DFT results

1. nickel monoaluminide (NiAl) (space group Pm-3m), C substituting for Ni in an off-center position: DFT (PBEsol) (remark: not checked against measurements) relative formation energy of C (most stable site = 0) under extreme Ni-rich conditions, at which a native defect forms at no energy cost 0.96 eV, relative formation energy of C (most stable site = 0) under extreme Al-rich conditions, at which a native defect forms at no energy cost 0.00 eV, defect formation energy relative to the lowest-energy C site, with chemical potentials halfway between their extremes 0.19 eV
2. clean Si(001)-2×1 with +3.0% in-plane biaxial strain, reaction P (adatom) + Si (top layer) → P (top layer) + Si (adatom) (an adatom's exchange into the top layer), periodic surface cell, 2.51 nm²: r2SCAN+rVV10 (remark: a bare dimer is flat rather than buckled in some state; its electronic state is in doubt; on this stretched face a flat dimer may be lower) zero-point vibrational contribution to the energy of reaction 0.00 eV
3. CCHCHCHC* + O* → CCHCHCC* + OH* on Ru(10-15): harmonic transition-state theory on RPBE//rev-vdW-DF2 lg(kf/s⁻¹) at 200 °C, site-normalised, unit coverages -5.0, lg(kf/s⁻¹) at 300 °C, site-normalised, unit coverages -1.8, lg(kf/s⁻¹) at 400 °C, site-normalised, unit coverages 0.5, log10 of the backward rate constant in site⁻¹ s⁻¹ at 300 °C and unit coverages 2.2
4. V_O with 2 added H near the a-SiO2/a-InGaZnO4 interface, d_int = 1.6 Å (in a-SiO2, from interface #1): r2SCAN meta-GGA (remark: one site in one model; the passivant doesn't stay bonded at the defect; includes a wider rearrangement of the stack; its depth differs with its charge; not checked against measurements) passivation energy gain relative to 2 free H atoms (positive = bound), for the Fermi level at EV in a-InGaZnO4 8.68 eV, binding energy against dissociation into 2 free H atoms (positive = bound), at EF = EV + Eg/2 of amorphous InGaZnO4 7.17 eV
5. an adlayer of atomic O on Ir(211), 1.09 nm² cell: optB88-vdW//rev-vdW-DF2 adlayer formation energy per adsorbate at 0.9/nm², with gas-phase O2 as the reference state -2.64 eV, adlayer formation energy per adsorbate at 3.7/nm², with gas-phase O2 as the reference state -2.37 eV, adlayer formation energy per adsorbate at 5.5/nm², with gas-phase O2 as the reference state -2.08 eV, adlayer formation energy per adsorbate at 7.3/nm², with gas-phase O2 as the reference state -1.92 eV, adlayer formation energy per adsorbate at 9.1/nm², with gas-phase O2 as the reference state -1.77 eV, adlayer formation energy per adsorbate at 11.0/nm², with gas-phase O2 as the reference state -1.68 eV
6. clean Pt(111) surface, etch step CH3Cl(g) → CH3 (on 1 Pt) + Cl (on 3 Pt) (CH3Cl breaking its C-Cl bond), 1.07 nm^2 surface supercell: r2SCAN+rVV10 (remark: not checked against measurements; its electronic state is in doubt) reaction barrier with respect to the adsorbed reactant 1.27 eV, transition-state energy relative to the separated reactants 0.63 eV, reverse reaction barrier 2.19 eV, overall energy barrier (largest energy rise from any state to any later state) 1.27 eV
7. free-standing ZrO2 slab (parent phase: monoclinic P21/c, orientation: (110), cation layers: 8), 2 N substituted for 3 O, 1× per 39 Å² surface cell on each side: r2SCAN+rVV10 (remark: not checked against measurements) in-plane surface stress τ in the direction of the 5.29 Å cell vector (positive in tension) -1.53 N/m, surface stress component perpendicular to the 5.29 Å axis (positive in tension) 3.27 N/m, absolute off-diagonal component of the surface stress tensor, with one axis along the 5.29 Å cell edge 0.46 N/m
8. an isolated pair of neutral Ca and W atoms, lowest electronic state found, relative to the separate atoms: scalar-relativistic MP2 (remark: not checked against measurements) energy relative to the separated atoms at R = 0.45 Å 2703.4 eV, energy relative to the separated atoms at R = 0.5 Å 1936.0 eV, energy relative to the separated atoms at R = 0.6 Å 1064.4 eV, energy relative to the separated atoms at R = 0.7 Å 619.5 eV, energy relative to the separated atoms at R = 0.8 Å 367.5 eV, energy relative to the separated atoms at R = 0.9 Å 223.3 eV
9. 6-atom Cu cluster on H-covered Si(100)-(2×1), each dimer atom bearing one H, lowest-energy structure found, unreacted with the surface: HSE06+D3(BJ)//r2SCAN+rVV10 (remark: the same calculation in r2SCAN+rVV10 missed its lab check; rests on an intact structure that is metastable against reacting with the surface) cohesive energy per atom of the adsorbed cluster, including its bonding to the surface, vs. free atoms (positive = bound) 2.42 eV, fragmentation energy, N → 4 + 2 atoms, both fragments adsorbed 1.05 eV
10. the gas-phase dissociative ionization e⁻ + MoO2F → MoO2⁺ + F + 2 e⁻: PBE0-D3(BJ)//ωB97X-D3(BJ) (remark: not checked against measurements) thermochemical threshold Eth(0 K) 14.43 eV
11. α-cristobalite SiO2(101) with 4.9 single silanols per nm², band of the torsion of OH bonded to Si (2 modes per cell) at the reacting site before the step Hf-O-H* + SiCl4 → Hf-O-SiCl3* + HCl (earlier: HfCl4 binds at O-H and loses Cl as HCl, then H2O replaces the grafted group's Cl with OH, releasing HCl (three times)), 1.6 nm² cell: rev-vdW-DF2 (remark: such values missed their lab check in r2SCAN+rVV10) ω_harm (intensity-weighted mean) 807 1/cm
12. *Nb(CH3)2Cl → *Nb(CH3)Cl + *CH3 on the Si-terminated (10-12) facet of NbSi2: harmonic transition-state theory on r2SCAN+rVV10//rev-vdW-DF2 (remark: the same calculation in rev-vdW-DF2 missed its lab check on barriers; the surface itself rearranges) decadic logarithm of the forward rate coefficient in s⁻¹ at 200 °C 6.4, decadic logarithm of the forward rate coefficient in s⁻¹ at 300 °C 7.5, decadic logarithm of the forward rate coefficient in s⁻¹ at 400 °C 8.3
13. clean Rh(111) surface, reaction BuSH → C4H9S* + H* (by C-H scission; BuSH = butanethiol), 0.99 nm² slab cell, gas phase at 10 Pa: transition-state theory on r2SCAN+rVV10 (remark: this method missed its lab check on sticking probabilities; a lower path may exist; r2SCAN+rVV10's magnetism here may be an artefact; with estimated vibrations) log10 of the frequency factor for reaction of the adsorbed molecule in s⁻¹ at 250 °C 12.6, log10 of the rate constant from the adsorbed state in s⁻¹ at 250 °C 7.1
14. amorphous InGaZnO4, O atom (bonded to 1 In, 1 Ga and 2 Zn; 3.50 Å from the defect) at an O vacancy holding one H (charge -1; as H on metal; the missing O was bonded to 1 In, 1 Ga and 1 Zn; nearest metals Ga at 1.4 Å, In at 1.7 Å, Zn at 2.2 Å, Zn at 3.3 Å and In at 3.5 Å): r2SCAN meta-GGA (remark: such values missed their lab check; a learned potential made the glass; metals trap two of the electrons, and in HSE06 such forms are almost never as stable as charge +1) ¹⁷O quadrupole coupling C_Q (eQV_zz/h) 2.36 MHz, electric-field-gradient (EFG) asymmetry η 0.10
15. the aqueous oxidation of the Ge-Ge bond of Ge(OH)3-GeH3 (a cluster model of germanium) by HO2⁻, 3 further explicit waters, etchant at 1 mol/L, multistep oxidation: PBE0-D3(BJ)/SMD//B3LYP-D4 (remark: this method missed its lab check; the change with temperature is unreliable; ωB97M-V's barriers for Ge and SiGe are far above those from measured etch rates) lg(k/s⁻¹) per bond from Eyring theory at 80 °C and c(etchant) = 1 mol/L 2.5
16. La2Ni2Zn (space group Immm), r²SCAN geometry, a < b < c setting: LAK ρλ along the a axis at constant λ 12.3 ×10⁻¹⁶ Ω m², product of bulk resistivity and electron mean free path for current along b, with constant mean free path 16.7 ×10⁻¹⁶ Ω m², ρ₀λ product along c (constant mean free path approximation) 27.5 ×10⁻¹⁶ Ω m², ρλ product (constant mean free path, from the direction-averaged conductivity) 16.9 ×10⁻¹⁶ Ω m²
17. Ge dangling bond (backed by three Ge) with added F near the interface of nitrided GeO2 on Ge(001), Ge side of interface 1, d = 0.9 Å: r2SCAN meta-GGA (remark: one site in one model; the site was built around H, so may be tight; a lower structure may be missing; not checked against measurements) binding energy of F relative to a free F atom (positive if bound), charge state 0 before and after binding 4.41 eV, Eb vs. free F atom (EF = EV of Ge, positive if bound) 4.23 eV, E_bind (isolated F atom reference, EF = EV + Eg/2 of Ge, > 0 if bound) 4.10 eV, F binding energy with respect to the isolated atom, Fermi energy at the conduction-band edge of Ge (positive if binding is favourable) 3.97 eV
18. gas-phase dissociative ionization e⁻ + Zn(SiMe3) → Zn⁺ + SiMe3 + 2 e⁻: B2GP-PLYP-D3(BJ)//ωB97X-D3(BJ) (remark: not checked against measurements) thermochemical threshold Eth(0 K) 9.88 eV
19. the gas-phase reaction Zn(CH2SiMe3)Cl → ZnCl + CH2SiMe3: PBE0-D3(BJ) (remark: the same calculation in ωB97M-V missed its lab check) bond-breaking enthalpy at 298 K 305.4 kJ mol⁻¹, ΔS_rxn at 298 K and 1 bar 179 J/(mol K)
20. scandium trialuminide (Al3Sc) (space group Pm-3m), P bound to the Sc vacancy: PBEsol on rescaled r2SCAN geometries (remark: not checked against measurements) common logarithm of the vacancy content per matrix atom that puts half of the P in P–vacancy complexes at 100 °C -22.8, common logarithm of the vacancy content per matrix atom that puts half of the P in P–vacancy complexes at 400 °C -13.0, common logarithm of the vacancy content per matrix atom that puts half of the P in P–vacancy complexes at 800 °C -8.4
21. bare TiN(100) surface, full inhibitor layer of 1,2,4-triazole (bound by triazole → C2H2N3* + ½ H2), inhibitor coverage 5.6 nm⁻² (molecules), 1.78 nm² cell: RPBE//r2SCAN+rVV10 (remark: r2SCAN+rVV10 missed its lab check on layers' densities and losses) mean ΔE_rxn per molecule -0.54 eV, re-adsorption reaction energy of the least strongly bound molecule 0.46 eV
22. amorphous phase of In-Ga-Zn-O with 4:2:3 cation stoichiometry, O atom (bonded to 1 Ga and 2 Zn; 3.78 Å from the defect) at interstitial H (charge -1; as H on metal; nearest metals Ga at 1.6 Å, Zn at 2.0 Å, In at 2.7 Å, Zn at 3.0 Å and Zn at 3.3 Å): r2SCAN meta-GGA (remark: not checked against measurements; a learned potential made the glass; usually not the lowest form at this charge; without the cell's charged background, about 0.2 eV higher per unit of positive charge; with the core hole its sign may differ) initial-state O 1s core-level shift (CLS) from the mean O binding energy in the defect-free film -0.43 eV, initial-state ΔBE(O 1s) vs. the same atom without the defect -0.02 eV
23. tungsten semicarbide (W2C) (space group P-31m), Co_W defect: RPBE on r2SCAN geometries Co site moment, m(Co) 0.66 Bohr magnetons
24. Er-substituted wurtzite AlN (41.7% cation-site substitution), zero pressure, one Al28Er20N48 SQS: r2SCAN+rVV10 (remark: this method missed its lab check) ordinary component of the high-frequency dielectric tensor, E ⊥ c 5.31, εzz^∞ (z ∥ c) 5.43
25. one N atom replacing one O atom in amorphous In-Zn oxide (In:Zn atomic ratio 1:1), O site originally coordinated by two Zn (1.87, 1.95 Å) and one In (2.03 Å), Fermi level at the CBM, referenced to ½N2 and ½O2: HSE06 hybrid DFT (remark: a learned potential made the glass; not checked against measurements, and a related check on crystals missed; one site in one model) formation energy in charge state +1 4.95 eV, formation energy in charge state -1 4.14 eV
26. gas-phase reaction RhCp(cod) + NH3 → Rh(NH2)(cod) + CpH, cod: 1,5-cyclooctadiene: PBE0-D3(BJ) imaginary frequency of the transition state (absolute value) 405 1/cm, breaking N-H bond length in the transition state 1.695 Å, breaking Rh-C bond length in the transition state 3.306 Å, internuclear distance of the partially formed C-H bond in the activated complex 1.179 Å, internuclear distance of the partially formed Rh-N bond in the activated complex 2.035 Å
27. 4H-SiC/SiO2 heterostructure formed on the polar faces (model no. 3), C atom (bonded to 3 Si at 1.88 Å; 0.0 Å from the defect's centre; 0.4 Å into the amorphous SiO2 from the interface at the Si face (0001) of 4H-SiC) at a C dangling bond (backed by three Si, a C adatom on the hollow site) (charge -1; 0.4 Å into the amorphous SiO2 from the interface at the Si face (0001) of 4H-SiC) in a stack: HSE06 ΔSCF (remark: atoms' shifts narrowly missed their lab check; one small model of the interface) C 1s binding energy shift with respect to the same atom without the defect -2.01 eV
28. Ge(NH2)3 + H channel of gas-phase GeH(NH2)3 dissociation: CCSD(T)//ωB97X-D3(BJ) (remark: not checked against measurements) BDE(0 K) 3.51 eV
29. reaction cyclo[CCCHCHCH]* → CHCHCHCC* on Al-terminated RuAl(100) precovered with 5.6 Cl per nm², cell cross-section 1.07 nm^2: r2SCAN+rVV10//rev-vdW-DF2 (remark: not checked against measurements; the layer rearranges into a higher form than its reference, and a lower one may exist; the surface itself rearranges; the search may have missed a lower arrangement of the layer) surface reaction energy ΔE, each adsorbate in its own cell 0.72 eV
30. gas-phase reaction Ru(chd)(CO)2 + SiH3NHSiH3 → RuH(N(SiH3)2)(chd)(CO)2, second reactant: a molecular model of an imide bridge; surface modeled: silicon nitride; chd: 1,3-cyclohexadiene: PBE0-D3(BJ)//ωB97X-D3(BJ) (remark: not checked against measurements; part of the path wasn't followed, so the barrier may be higher) ΔH‡ (298 K, singlet path, vs. separated reactants) 57.4 kJ mol⁻¹
31. AlMe3 adsorbed on fluorinated monoclinic HfO2(001), with 7.6 bridging F per nm², molecular adsorption, coverage 0.95 nm⁻²: r2SCAN+rVV10 (remark: not checked against measurements; one of several forms of this termination; counts from the monomer, though the vapour can be largely dimers; the surface is metastable, as it has a lower form) adsorption energy E_ads (negative = exothermic) -1.77 eV
32. AlN(10-10)-supported Ni_5 cluster (bare support), no reaction with the surface: DFT (PBEsol) (remark: the same calculation in r2SCAN+rVV10 missed its lab check) energy of the heaped or upright form less the flat-lying form 0.23 eV